With transition-state theory on optB88-vdW//r²SCAN+rVV10, we obtain for the reaction C4H9S* + H2O → BuSH + OH* at a full inhibitor layer of butanethiol (bound by BuSH → C4H9S* + ½ H2; 5.7 per nm²) on Ru(0001) (clean surface) (surface cell area 1.57 nm², p = 10 Pa) (remark: r2SCAN+rVV10 missed its lab check on layers' densities and losses) a Arrhenius activation energy of desorption of the gaseous product (250 °C) of 1.20 eV and a log10 of the rate constant of desorption of the gaseous product in s⁻¹ (250 °C) of 7.8.

Calculations on a substitutional La impurity at the Zr site in HfZrO4 (space group Cmmm, no. 65) with DD-RSH-CAM (remark: a lower state may be missing; this method missed its lab check on levels) yield an emission width at 300 K (electron capture at charge 0) of 0.77 eV.